Task: estimate the r2SCAN-D4/SMD//B3LYP-D4 with no outer waters and a literature proton hydration energy result for the ionization equilibrium [Al(C$_{3}$H$_{2}$O$_{4}$)(H$_{2}$O)$_{4}$]⁺ ⇌ H⁺ + [Al(C$_{3}$H$_{2}$O$_{4}$)(OH)(H$_{2}$O)$_{3}$] in aqueous media (ligand, in any protonation state: malonate) (remark: the same calculation in ωB97M-V/SMD missed its lab check; the method's mean absolute error on like measurements is 4.0 log units).
Answer: dissociation constant (pKa, 25 °C) 2.6

Task: estimate the RPBE on r2SCAN+rVV10 geometries result for one Ir atom on a free-standing octahedral (1T) ZrS$_{2}$ monolayer missing one S atom from the upper face and a nearest S atom from the lower face (remark: the same calculation in r2SCAN+rVV10 missed its lab check; the empty opening is metastable).
Answer: E$_{b}$ at the lowest-energy site, relative to the free atom (positive = bound) 6.66 eV, energy at the top of the pass-through barrier, relative to the atom far from the sheet -4.98 eV, lowest-energy-site energy with respect to an adatom on the pristine monolayer -2.09 eV and energy change from an adatom on the pristine sheet to the transition state for crossing the sheet -0.41 eV

Q: What does r2SCAN+rVV10 give for the band of the bend of OH bonded to Si (the lower in wavenumber of 2 such; one mode per cell) at the reacting site after the step O-SiHCl2* + H2O → O-SiHCl(OH)* + HCl (earlier: SiHCl3 binds at O-H and loses Cl as HCl) on amorphous SiO$_{2}$ slab bearing 4.1 OH per square nanometer of surface (lateral cell size 1.5 nm²) (remark: such values missed their lab check in r2SCAN+rVV10; one small patch, and a learned potential made the glass; the product may have lower forms)?
A: The harmonic vibrational frequency is 1098 cm⁻¹ and the harmonic wavenumber after deuteration (H → D) is 824 cm⁻¹.

Q: What does r2SCAN-D4/SMD//B3LYP-D4 with no outer waters give for the aqueous conversion of [RuO(O2)(OH)2(H2O)] (trigonal bipyramidal, triplet, ligand bound by 1 O) to [RuO(HO2)(OH)3] (trigonal bipyramidal, singlet, ligand bound by 1 O, protonated at O) (balanced by liquid water; ligand, in any protonation state: peroxide) (remark: not checked against measurements; a ligand is largely a radical, so the oxidation state is only formal)?
A: The ΔG° at 25 °C is -37.5 kJ/mol.

Q: What does RPA@PBEsol//r2SCAN+rVV10 give for Mo(CO)6 adsorbed on Si(100)-(2×1), with one OH and one H on each dimer, and every OH on the same side of the row (coverage 0.85 per nm², intact) (remark: not checked against measurements)?
A: The E$_{ad}$ (negative values indicate attraction to the surface) is -0.36 eV.

Q: What does B2GP-PLYP-D3(BJ)//ωB97X-D3(BJ) give for the gas-phase dissociation HfCpMe2 → HfCpMe + CH3 (remark: not checked against measurements)?
A: The bond dissociation energy D_0 is 3.13 eV.

Task: estimate the r2SCAN with HSE06 band edges result for a P dopant on an O site (PO) in A-type lanthanum oxide (Wyckoff site 2d, coordinated by 4 La and 3 O at an average distance of 2.60 Å, under the growth conditions most favorable to the defect, Δμ_P = -0.62 eV and Δμ_O = -4.12 eV) (remark: not checked against measurements).
Answer: defect formation energy ΔH$_{D}$,q (q = +4, E$_{F}$ = E$_{V}$) -7.57 eV, defect formation energy ΔH$_{D}$,q (q = +3, E$_{F}$ = E$_{V}$) -5.12 eV, defect formation energy ΔH$_{D}$,q (q = +1, E$_{F}$ = E$_{V}$) 1.10 eV, defect formation energy ΔH$_{D}$,q (q = 0, E$_{F}$ = E$_{V}$) 4.06 eV and defect formation energy ΔH$_{D}$,q (q = -1, E$_{F}$ = E$_{V}$) 6.39 eV

Q: What does LAK + Landauer transport give for interstitial O at the asymmetric 35.4° grain boundary (1 -4 1)/(-11 -4 5) (Σ27) in fcc Cu (site ranked 2 of 91 from the most stable by a learned potential, 1.23 solute atoms per nm²) (remark: the same calculation in r2SCAN missed its lab check on pure metals' clean boundaries)?
A: The excess specific resistance relative to the clean boundary is 0.13 fΩ m², the Sharvin-corrected specific resistance is 0.301 fΩ m², the 1 − T̄ (T̄ = mean electron transmission probability) is 25.4 % and the specific Landauer conductance (per unit area) is 0.8425 ×10¹⁵ S/m².

Task: estimate the HSE06 on r2SCAN+rVV10 geometries result for a freestanding ZrO$_{2}$ membrane with (100) faces and 6 cation layers, derived from the polar oIII polymorph (Pca2_1) (biaxially strained by +3%, bare surfaces, polar axis [001]) (remark: this method missed its lab check; it may have no barrier to the lower form; only metastable; the k-mesh can miss a band edge).
Answer: ionization energy from the bulk VBM at the surface with the higher vacuum level 8.28 eV and bulk-based ionization potential (IP) of the surface with lower E$_{vac}$ 8.14 eV

Task: estimate the rev-vdW-DF2 with HSE06 band edges result for a Ni dopant on an In site (NiIn) in zinc-blende indium arsenide in F$\bar{4}$3m, #216 (atoms exchanged with reservoirs of the pure elements) (remark: not checked against measurements).
Answer: E$_{form}$ (E$_{F}$ at midgap) 1.39 eV and ground-state defect charge for E$_{F}$ − E$_{V}$ = E$_{g}$/2 0.00 e

Task: estimate the r2SCAN+rVV10 result for one Re atom on a free-standing h-BN monolayer with a four-atom vacancy (one B atom plus its three nearest neighbors removed) (remark: this method missed its lab check; the path didn't fully converge).
Answer: energy of the penetration transition state referenced to bulk Re 4.31 eV and energy change from an adatom on the pristine sheet to the transition state for crossing the sheet -3.42 eV

Task: estimate the LAK + Landauer transport result for interstitial H at the Σ7 (321)[-111] symmetric tilt grain boundary in CsCl-type RuAl (3.0 solute atoms per nm²) (remark: the same calculation in r2SCAN missed its lab check on pure metals' clean boundaries; may not be converged).
Answer: excess specific resistance relative to the clean boundary 0.37 fΩ m², Sharvin-corrected specific resistance 1.55 fΩ m², 1 − T̄ (T̄ = mean electron transmission probability) 67.8 % and specific Landauer conductance (per unit area) 0.4387 ×10¹⁵ S/m²

Task: estimate the DFT (r2SCAN) result for an In atom (bonded to 5 O; 3.64 Å from the defect) at an O vacancy holding one H (charge +1; as H on metal; the missing O was bonded to 3 In; nearest metals In at 1.9 Å, In at 2.1 Å, In at 2.1 Å, Zn at 3.2 Å and Zn at 3.4 Å) in low-density a-InGaZnO$_{4}$ model with ρ = 4.75 g·cm⁻³ (remark: not checked against measurements; a learned potential made the glass; without the cell's charged background, about 0.2 eV higher per unit of positive charge; with the core hole its sign may differ).
Answer: In 1s BE shift (initial state only) vs. mean In BE of the defect-free film 0.24 eV and initial-state indium 1s core-electron binding energy minus that of the same atom without the defect 0.32 eV

Q: What does scalar-relativistic r2SCAN give for the isolated neutral Mg–Ge diatomic system (lowest state found, head-on (180° c.m. scattering), c.m. energies) (remark: not checked against measurements)?
A: The distance of closest approach at 1000 eV is 0.4556 Å and the distance of closest approach at 3000 eV is 0.3018 Å.

Q: What does ωB97M-V//ωB97X-D3(BJ) give for the pre-reaction complex of the gas-phase ligand exchange Ti(CH$_{3}$)Cl$_{3}$ + AlH$_{3}$ → TiHCl$_{3}$ + AlH$_{2}$(CH$_{3}$) (in the singlet electronic state) (remark: not checked against measurements)?
A: The relative enthalpy ΔH at 298 K (isolated reactants taken as zero) is -80.9 kJ/mol.

Q: What does rev-vdW-DF2 give for the reaction Ti(N(CH3)2)Cl* → Ti(N(CH3)2)* + Cl* on N/Ti-terminated TiN(100) (remark: this method puts whole depositions too far uphill)?
A: The energy of reaction with all species adsorbed separately is 1.59 eV.

Q: What does DFT (r2SCAN) give for WSi$_{2}$ (tungsten disilicide) in I4/mmm, #139 (C11b structure, [100] tension at a constant hydrostatic pressure of 4 GPa, other stress components relaxed, stress and strain relative to the hydrostatic state)?
A: The length of the most stretched Si–Si bond at 0% tensile strain is 2.611 Å, the length of the most stretched Si–Si bond at 1% tensile strain is 2.619 Å, the length of the most stretched Si–Si bond at 2.5% tensile strain is 2.630 Å, the length of the most stretched Si–Si bond at 5% tensile strain is 2.649 Å, the length of the most stretched Si–Si bond at 7.5% tensile strain is 2.669 Å and the length of the most stretched Si–Si bond at 10% tensile strain is 2.691 Å.

Q: What does ωB97M-V//ωB97X-D3(BJ) give for the gas-phase dissociative electron attachment e⁻ + CpH → C5H5 (SMILES [C]1=CCC=C1) + H⁻ (parent molecule: cyclopentadiene) (remark: not checked against measurements)?
A: The thermodynamic threshold energy at 0 K is 4.20 eV.

Task: estimate the r2SCAN+rVV10 result for HfI$_{4}$/H(1 ML, fcc)/Co(0001) (associative (non-dissociative) adsorption at 1.19 nm⁻²).
Answer: net charge of the adsorbed species by Bader partitioning 0.02 e, adsorbate-induced work-function shift, Δφ -0.08 eV and modulus of the adsorbate's Hirshfeld-projected spin magnetic moment 0.00 μ_B

Q: What does DFT (r2SCAN) give for an O atom (neighbours Ga at 1.89 Å (which has 5 O), In at 2.07 Å (5 O), In at 2.19 Å (5 O); 2.36 Å from the defect) at an O vacancy (charge +1; the missing O was bonded to 1 In and 2 Ga; nearest metals Ga at 1.8 Å, Ga at 1.9 Å, In at 2.0 Å, Ga at 3.0 Å and Ga at 3.3 Å) in indium gallium oxide (amorphous, 1 In per 2 Ga) (remark: not checked against measurements; a learned potential made the glass; this form is never the stable one in HSE06)?
A: The isotropic hyperfine interaction constant of the ¹⁷O nucleus is -85.0 MHz, the smallest-magnitude ¹⁷O A-tensor principal component is -73.0 MHz, the ¹⁷O hyperfine tensor eigenvalue of second-largest magnitude is -75.0 MHz and the ¹⁷O hyperfine principal value (largest in magnitude) is -108 MHz.

Task: estimate the CCSD(T)//PBE0-D3(BJ) result for the gas-phase reaction SnH3(SH) → SnH3 + SH (remark: not checked against measurements).
Answer: bond-breaking enthalpy at 298 K 302.6 kJ/mol

Task: estimate the RPBE//rev-vdW-DF2 result for the surface reaction CHCHCHC* → CCHCHC* + H* on the Al-terminated γ-TiAl(110) surface.
Answer: forward activation barrier from the adsorbed reactant 0.67 eV

Q: What does r2SCAN with HSE06 band edges give for interstitial C ($\mathrm{C_{i}}$) in alpha-silicon nitride (atoms exchanged with reservoirs of the pure elements) (remark: a lower state may be missing; not checked against measurements)?
A: The E$_{form}$ (E$_{F}$ at midgap) is 6.39 eV and the ground-state defect charge for E$_{F}$ − E$_{V}$ = E$_{g}$/2 is 0.00 e.

Q: What does LC-ωPBE-D3(BJ)/SMD//B3LYP-D4 with no outer waters give for the aqueous conversion of [La(C2O4)(H2O)7]⁺ (capped square antiprismatic, singlet, ligand bound by 2 carboxyl O) to [La(C2O4)(H2O)8]⁺ (tricapped trigonal prismatic, singlet, ligand bound by 1 carboxyl O) (balanced by liquid water; ligand, in any protonation state: oxalate) (remark: not checked against measurements)?
A: The ΔG° at 25 °C is 34.4 kJ/mol.